Calculated properties

HSE06+D3(BJ) gives tetradymite-type Hf2PTe2 in R-3m a lowest optical phonon at the zone centre (negative if imaginary) of 75.40 cm⁻¹.

rVV10 gives ordered Hf0.5Zr0.5SeTe in P-6m2 a lowest optical phonon at the zone centre (negative if imaginary) of 16.94 cm⁻¹.

PET-OMat-S (machine-learned potential) gives Cu1 Hg1 Zr2 in P4/mmm a lowest optical phonon at the zone centre (negative if imaginary) of 80.16 cm⁻¹.

PET-OMat-S (machine-learned potential) predicts that WP2 in C2/m (-1.5% biaxial strain in the (100) plane) has a lowest optical phonon at the zone centre (negative if imaginary) of 133.8 cm⁻¹.

r2SCAN gives ordered In0.5Ga0.25Al0.25Se in C2 ((001) biaxial strain, ε = +3%) a lowest optical phonon at the zone centre (negative if imaginary) of 21.51 cm⁻¹, a mean electronic relative permittivity of 8.219 and a long-wavelength refractive index (mean over directions) of 2.867.

MACE-MPA-0 (machine-learned potential) gives Ag1 H1 Te1 in P21/m (at the lattice parameters of NaHTe) a lowest optical phonon at the zone centre (negative if imaginary) of 41.94 cm⁻¹.

HSE06 gives Cu1 O1 Sc2 in R3m ((0001) biaxial strain, ε = +3%) a lowest optical phonon at the zone centre (negative if imaginary) of 142.4 cm⁻¹.

HSE06 predicts that Ta2Pb in Cmcm has a lowest optical phonon at the zone centre (negative if imaginary) of 72.63 cm⁻¹.

PET-MAD-S 1.6 (machine-learned potential) predicts that LiAgAl2Se4 in I-4 has a lowest optical phonon at the zone centre (negative if imaginary) of 50.77 cm⁻¹.

r2SCAN gives Eu3 In1 O1 in Pm-3m a lowest optical phonon at the zone centre (negative if imaginary) of 66.01 cm⁻¹.

r2SCAN gives Ag3 P1 S4 in Pmn21 ((100) biaxial strain, ε = -1%) a lowest optical phonon at the zone centre (negative if imaginary) of 24.37 cm⁻¹, a mean electronic relative permittivity of 6.478 and a long-wavelength refractive index (mean over directions) of 2.545.

HSE06+D3 predicts that C1 O2 in R-3m (1.5 GPa) has a lowest optical phonon at the zone centre (negative if imaginary) of 174.0 cm⁻¹.

SevenNet-0 (machine-learned potential) gives Cu4 Y1 Zn2 in I4/mmm a lowest optical phonon at the zone centre (negative if imaginary) of 88.10 cm⁻¹.

PBEsol gives F1 La1 O1 in F-43m a lowest optical phonon at the zone centre (negative if imaginary) of 236.1 cm⁻¹, a mean lattice thermal conductivity at 300 K of 10.16 W/(m K) and a mean lattice thermal conductivity at 300 K with a single isotope of each element of 10.16 W/(m K).

rev-vdW-DF2 gives 1T-SnSe2 in P-3m1 ((0001) biaxial strain, ε = +3%) a lowest optical phonon at the zone centre (negative if imaginary) of 125.0 cm⁻¹.

AM05 predicts that Hf1 Zr2 in P6/mmm has a lowest optical phonon at the zone centre (negative if imaginary) of 91.62 cm⁻¹.

PET-OMat-S (machine-learned potential) predicts that Co1 Ir1 W2 in Pmmm has a lowest optical phonon at the zone centre (negative if imaginary) of 87.90 cm⁻¹.

r2SCAN+rVV10 gives Co1 S4 Sb1 in C2/m a lowest optical phonon at the zone centre (negative if imaginary) of 128.3 cm⁻¹.

r2SCAN predicts that La2Br4ICl in Amm2 (at 2 GPa) has a lowest optical phonon at the zone centre (negative if imaginary) of 55.88 cm⁻¹, a mean electronic relative permittivity of 4.438 and a long-wavelength refractive index (mean over directions) of 2.107.

PBEsol gives Ba1 Pt2 Y1 in P4/mmm a lowest optical phonon at the zone centre (negative if imaginary) of 55.94 cm⁻¹, a resistivity from phonons at 300 K (in the basal plane) of 12.30 μΩ cm, a resistivity from phonons at 300 K (along c) of 21.82 μΩ cm, an electron-phonon coupling constant λ of 0.280 and an electrons' mean free path at 300 K of 11.56 nm.

HSE06 gives NiSn in P6/mmm a lowest optical phonon at the zone centre (negative if imaginary) of 84.62 cm⁻¹.

HSE06 predicts that NiAs-type AlP in P63/mmc (4 GPa) has a lowest optical phonon at the zone centre (negative if imaginary) of 203.1 cm⁻¹.

PBEsol gives Hg1 K1 Rb1 Te1 in F-43m a lowest optical phonon at the zone centre (negative if imaginary) of 36.25 cm⁻¹, a mean electronic relative permittivity of 6.753, an onset of strong absorption (10 per μm) of 2.101 eV, a reflectance at 589 nm of 39.34 %, a refractive index at 589 nm of 4.308 and an extinction coefficient at 589 nm of 0.483.

PET-OMat-S (machine-learned potential) predicts that Al1 As1 P2 Sb2 in P-3m1 has a lowest optical phonon at the zone centre (negative if imaginary) of -100.3 cm⁻¹.

PBEsol predicts that Co2 Ga1 Hf1 in Fm-3m (-3% strain applied along the [111] axis) has a lowest optical phonon at the zone centre (negative if imaginary) of 190.2 cm⁻¹.

PBEsol gives Al2 B2 In1 N5 in Imm2 (-1.5% strain applied along the [001] axis) a lowest optical phonon at the zone centre (negative if imaginary) of 137.1 cm⁻¹.

PET-OMat-S (machine-learned potential) predicts that Cd2 Hg1 S4 Sn1 in Pmm2 (at the lattice parameters of Cd2HgZnS4) has a lowest optical phonon at the zone centre (negative if imaginary) of -59.44 cm⁻¹.

PET-OMat-S+D3(BJ) (machine-learned potential) gives MgCd2Hg2Te5 in R3m a lowest optical phonon at the zone centre (negative if imaginary) of 13.89 cm⁻¹.

PBEsol gives ordered In0.5Ga0.5Sn in P4/mmm a lowest optical phonon at the zone centre (negative if imaginary) of 41.18 cm⁻¹.

PET-OMAD-S (machine-learned potential) predicts that TaNbVN3 in Amm2 has a lowest optical phonon at the zone centre (negative if imaginary) of 152.0 cm⁻¹.

PET-MAD-S 1.6 (machine-learned potential) predicts that Cl2 Fr1 K2 O1 Rb1 in I4mm has a lowest optical phonon at the zone centre (negative if imaginary) of 36.14 cm⁻¹.

HSE06 gives ordered Sr0.75Ca0.25Br2 in I4/mmm (+1.5% strain applied along the [001] axis) a lowest optical phonon at the zone centre (negative if imaginary) of -25.60 cm⁻¹.